DFT results

Crystal & Space group & Functional & Remark & D(E) averaged from about 0.4 eV below to about 0.4 eV above E_F [states/eV per atom] \\
\hline
Pt2NiSn & P4/mmm & MS1 & doubtful: the average over energy may be far from the value at the Fermi level itself, and can even change the other way & 0.512 \\